First-principles data

SnTa2CGe2 (P3m1); rev-vdW-DF2; formation energy per atom: 0.34 eV/atom
monoclinic AgLiH2O2 (Pm, #6); PBEsol; formation energy per atom: -0.96 eV/atom
monoclinic TiTaPt2Si4 (P2/m, #10); PBEsol (remark: doubtful: it includes the strain energy of another functional's geometry); formation energy per atom: -0.58 eV/atom
trigonal ordered Sn1.5Ge0.5C (P3m1, #156); r²SCAN (remark: doubtful: it includes the strain energy of another functional's geometry); formation energy per atom: 0.72 eV/atom
W3MoO12 (P4); LAK (remark: doubtful: it includes the strain energy of another functional's geometry); formation energy per atom: -2.32 eV/atom
tetragonal ordered HgSe0.25Te0.75 (I-42m, #121); SCAN (remark: doubtful: it includes the strain energy of another functional's geometry); formation energy per atom: -0.17 eV/atom
orthorhombic TiWSi4 (Amm2, #38); r²SCAN; formation energy per atom: -0.17 eV/atom
Sr2ScBiO6 (C2/c); PBE (remark: doubtful: it includes the strain energy of another functional's geometry); formation energy per atom: -2.41 eV/atom
monoclinic ordered Sc0.5In0.125Al0.375N (C2/m, #12); PBE; formation energy per atom: -1.26 eV/atom
orthorhombic Sr2BiTaO6 (Pmm2, #25); PBEsol; formation energy per atom: -2.50 eV/atom
WN (P63/mmc); PBE (remark: doubtful: it includes the strain energy of another functional's geometry); formation energy per atom: -0.18 eV/atom; vs measured: WN (δ, WC-type, P-6m2): formation enthalpy -24.5 kJ/mol, or -0.127 eV/atom (298 K)
trigonal W2MoO9 (P-3m1, #164); revPBE (remark: doubtful: it includes the strain energy of another functional's geometry); formation energy per atom: -1.90 eV/atom